Calculated properties

BeZn2TeSe2 in Cm, #8 | r²SCAN | hole mass (harmonic mean over directions): 0.330 m_e | shear modulus (Hill average): 33.04 GPa | Young's modulus (Hill average): 84.30 GPa | energy of mixing from BeZn2Te3 and BeZn2Se3 in the P3m1 structure: 20.07 meV/atom | Poisson's ratio (Hill average): 0.276 | longitudinal speed of sound in a polycrystal: 4.537 km/s
Zr2TaMoC4 in P1, #1, Mo_Zr[0] (site 1 of 2), supercell of 32 atoms | r²SCAN | mean outward shift of the defect site's first shell of neighbours: -0.045 Å | largest shift of a host atom: 0.196 Å
MoGe2O6(001) slab in C2/c, #15, 5.3 Å thick | PBEsol | ionization potential: 6.50 eV
SrSiAs2(110) slab in I-42d, #122, 5.0 Å thick | r²SCAN | electron affinity: 3.12 eV
Fr2KI3 in P-3m1, #164 | PBEsol | elastic constant C44: 8.68 GPa | Poisson's ratio (Hill average): 0.307 | longitudinal speed of sound in a polycrystal: 1.925 km/s | transverse speed of sound in a polycrystal: 1.015 km/s | elastic Debye temperature: 89.85 K
YBO2Se(100) slab in Cmc2_1, #36, 5.6 Å thick | PBEsol | ionization potential: 5.19 eV
Y2Ni4Ga3Si in P-4m2, #115 | r²SCAN | lattice constant a: 3.991 Å | lattice constant c: 9.829 Å
BaMgLa2O5 in Immm | optPBE-vdW | theoretical band gap: 2.73 eV
Cd3Zn2Se3TeS in Cm, #8 | Stillinger-Weber (force field) | shear modulus (Hill average): 30.40 GPa | Young's modulus (Hill average): 78.32 GPa | highest zone-centre vibration of the computed cell: 413.6 cm⁻¹ | energy of mixing from Cd3Zn2Se3Te2 and Cd3Zn2Se3S2 in the Cm structure: 12.51 meV/atom | Poisson's ratio (Hill average): 0.288 | longitudinal speed of sound in a polycrystal: 4.307 km/s
Mg3BN3 in P4/mmm, Cu substituting for B, 1 in 8 | HSE06 | theoretical widest gap near the Fermi level: 1.849 eV | theoretical gap between filled and empty levels: 0.000 eV | net spin moment of the cell: 2 μB | largest spin moment on one atom: 0.251 μB
CdInSbSe, (11-20)-oriented slab, thickness: approx. 9 Å, indexing: ordered cell, substitution: P for outermost Sb | HISS+SOC | theoretical smallest direct gap: 1.910 eV
ordered Sn0.3Ge0.3Si0.4 in Cm, #8, Ge_i[0], supercell of 30 atoms | PBEsol | density of states within about 0.4 eV of the Fermi level: 0.202 states/eV per atom
Cu2CdSiS4 in Pmn21, Sb substituting for Cd, 1 in 4 | DD-r2SCANH | theoretical widest gap near the Fermi level: 1.389 eV | theoretical gap between filled and empty levels: 1.389 eV | net spin moment of the cell: 1 μB | largest spin moment on one atom: 0.311 μB [expt.: undoped Cu2CdSiS4 (orthorhombic, Pmn21): band gap = 2.45 eV]
double perovskite Ca2ScSbO6 | HISS+SOC | theoretical band gap: 6.86 eV
W2CoRh in P1 | r²SCAN | mean distance from Rh to its 12 nearest neighbours: 2.702 Å
HfN in P63/mmc | MS-B86bl (remark: doubtful: it includes the strain energy of another functional's geometry) | formation energy: -1.62 eV per atom [expt.: HfN (Fm-3m): formation enthalpy = -374 kJ/mol (298 K)]
La2GeI2 in P-3m1, #164, 2D form, 2L | HSE06+D3(BJ) | electron affinity: 4.46 eV
Sc2Pd2Sn(100) slab in P4/mbm, #127, 7.5 Å thick | HSE06 (remark: doubtful: it includes the strain energy of another functional's geometry) | surface energy: 1.41 J/m²
CaZnGa3, (100)-oriented slab, approx. thickness 8 Å, Eu instead of the outermost Ca | r²SCAN | net magnetic moment: 0.73 μB per atom
Rb2PdH2 in I4/mmm, #139 | optPBE-vdW | theoretical smallest direct gap: 1.317 eV
CsRbPdSe2 in Imm2, (010) surface, 15.2 Å film | HSE06 | theoretical band gap: 1.43 eV
Hf4Fe2PdPtSb4 in I-4, #82 | HSE06 | volume: 19.6 Å³ per atom
ZnCdHg3STe4 in Cm, #8 | PET-OMat-S (machine-learned potential) (remark: doubtful: the cell and its end members may not have kept one structure) | energy of mixing from Cd2Hg3STe4 and Zn2Hg3STe4 in the R3m structure: -1.958 meV/atom
beta-InSe, Rh_Se, substitution level 1/16 | rVV10 (remark: doubtful) | substitution energy: 2.54 eV